DFT results

crystal, case, method, remark, "segregation energy at the most stable site, relative to a substitutional site in bulk Ir (negative = favorable segregation) [eV]"
Ta solute at the Σ7(321)[-111] STGB of fcc Ir, area per solute atom of 0.83 nm², DFT (PBEsol), the same calculation in r2SCAN missed its lab check, -0.19